Computed values

| Crystal | Symmetry | Method | Result |
|---|---|---|---|
| Th3PN3 | R-3 | DFT-r2SCAN | volumetric mass density 8.62 g/cm³; E_hull (compound itself excluded from the hull) 22 meV per atom; E_coh per atom 6.91 eV/atom |
| Ti3LiO6 | C2/m | DFT-r2SCAN | bulk elastic modulus 147 GPa |